Calculated properties

We ran r2SCAN on r2SCAN+rVV10 geometries on a Cl atom (bonded to In; one of 3 alike) of intact adsorbed InCl3 on SiO2(101) (α-cristobalite, OSiMe3: 2.4 nm⁻², OH: 2.4 nm⁻²) (surface coverage 0.61 nm⁻²) (remark: one of several forms of this termination) and found that its ground-state q_Bader(Cl) is -0.57 e, its Bader charge on Cl in the core-hole state, including the charge of the hole is 0.12 e, its change in adsorbate Bader electron population from the ground state to the core-hole state (overestimates electron transfer) is 0.12 and its CLS_max − CLS_min for Cl 2p3/2 over like atoms (initial state) is 0.34 eV.
When one adsorbed Sn atom on the bare (10-10) surface of AlN is calculated with transition-state theory on PBEsol with r2SCAN+rVV10's prefactor (remark: the same calculation in r2SCAN+rVV10 missed its lab check on barriers; assumes that the spin changes freely along the path), the k_hop,2 per path, second-easiest direction (T = 25 °C) is 3.5e-14 s⁻¹, the k_hop,2 per path, second-easiest direction (T = 100 °C) is 6.8e-09 s⁻¹, the k_hop,2 per path, second-easiest direction (T = 250 °C) is 0.0073 s⁻¹ and the k_hop,2 per path, second-easiest direction (T = 400 °C) is 16 s⁻¹.
When the reaction Ni(CO)4* → Ni(CO)3* + CO* on Al/Ni-terminated NiAl(110) precovered with 5.3 CH3 per nm² (0.94 nm² cell) is calculated with r2SCAN+rVV10//rev-vdW-DF2 (remark: the same calculation in rev-vdW-DF2 missed its lab check on clean surfaces' barriers), the reaction barrier measured from the adsorbed reactant is 0.19 eV.
We ran r2SCAN+rVV10 on the reaction Si-C + CH3OH → Si-OCH3 + H-C of one molecule with one Si-C bond in amorphous SiOCN containing 11 atomic percent hydrogen (modeled as Si40O40N18C10H14) (one representative 1.88 Å bond forming angles of 106°, 106° and 129° at C, with 2 O, 1 N and 1 C substituents on the attacked Si and 2 H and 2 Si on the leaving C) (remark: not checked against measurements; the glass is a bond-switching model) and found that its reactant complex energy with respect to the isolated molecule and the empty glass is -0.03 eV.